{"formula": "ordered Al0.2Ga0.8As", "sg": "I-4, tetragonal", "xc": "PBEsol", "formation energy [eV per atom]": -0.34}
{"formula": "NbWS4", "sg": "Cm", "xc": "SCAN", "remark": "doubtful: it includes the strain energy of another functional's geometry", "formation energy [eV per atom]": -0.99}
{"formula": "TiNbNi4Al2", "sg": "P4/mmm", "xc": "PBE", "formation energy [eV per atom]": -0.53}
{"formula": "lead fluorosilicate (PbSiF6)", "sg": "R-3, rhombohedral", "xc": "LDA", "formation energy [eV per atom]": -3.18}
{"formula": "La2VMoN4", "sg": "P-6m2, hexagonal", "xc": "PBEsol", "formation energy [eV per atom]": -1.01}
{"formula": "SnNiC2O6", "sg": "R-3, rhombohedral", "xc": "PBE+U", "formation energy [eV per atom]": -1.69}
{"formula": "ordered Mg0.75Zn0.25Ge0.5Si0.5N2", "sg": "P1, triclinic", "xc": "PBE", "remark": "doubtful: it includes the strain energy of another functional's geometry", "formation energy [eV per atom]": -0.73}
{"formula": "Pb2SSe", "sg": "P-1", "xc": "r2SCAN", "formation energy [eV per atom]": -0.68}
{"formula": "ordered In0.2Ga0.8P0.4Sb0.6", "sg": "R3m, rhombohedral", "xc": "PBE", "remark": "doubtful: it includes the strain energy of another functional's geometry", "formation energy [eV per atom]": -0.18}
{"formula": "KHgCl3", "sg": "Pm-3m", "measured": "KHgCl3 (phase not stated): formation enthalpy -671.1 kJ/mol", "xc": "PBE", "formation energy [eV per atom]": -1.11}
{"formula": "IrPt2PdSi4", "sg": "Pm, monoclinic", "xc": "PET-OMAD-S (machine-learned potential)", "formation energy [eV per atom]": -0.73}
{"formula": "TiGeO4", "sg": "Cmmm, orthorhombic", "xc": "SevenNet-l3i5+D3(BJ) (machine-learned potential)", "formation energy [eV per atom]": -2.39}